DFT results

La$_{2}$ScSi$_{2}$ (space group Immm); PBEsol (remark: without LO-TO splitting); highest zone-center phonon: 312 cm-1
Sn4PbSi3 (space group R3m); r²SCAN (remark: without LO-TO splitting); highest zone-center phonon: 442 cm-1
Hf$_{3}$C$_{2}$N (space group I4/mmm); HSE06 (remark: without LO-TO splitting); highest zone-center phonon: 646 cm-1
LuCuSi (space group P63mc), +1% biaxial strain in the (0001) plane; PBEsol (remark: without LO-TO splitting); highest zone-center phonon: 319 cm-1
TaRh$_{2}$In (space group Fm$\bar{3}$m); r²SCAN (remark: without LO-TO splitting); highest zone-center phonon: 184 cm-1
BaTl$_{2}$Se$_{4}$ (space group Cccm); PBEsol (remark: without LO-TO splitting); highest zone-center phonon: 200 cm-1
MnCo2Al (space group Fm-3m); HISS (remark: doubtful; without LO-TO splitting); highest zone-center phonon: 286 cm-1
Ga$_{4}$NP$_{2}$Bi (space group R3m); r²SCAN (remark: without LO-TO splitting); highest zone-center phonon: 623 cm-1